Simulation summary

| crystal | space group | functional | σ_abs/V for a small spherical nanoparticle in water at λ = 400–700 nm [μm²/μm³] | σ_abs/V for a small spherical nanoparticle in water at λ = 700–1350 nm [μm²/μm³] |
|---|---|---|---|---|
| Ni2 Sc3 Y1 | C2/m, No. 12 | DFT-r2SCAN | 18 | 6.3 |
| Ag1 B2 K1 Pt6 | P6/mmm, No. 191 | DFT-r2SCAN | 20 | 3.8 |
| Ca1 P2 Pd4 | Cmmm, No. 65 | DFT-r2SCAN | 21 | 5.6 |
| Pt2 S6 Te1 | P-31m, No. 162 | r²SCAN+rVV10 | 6.5 | 2.5 |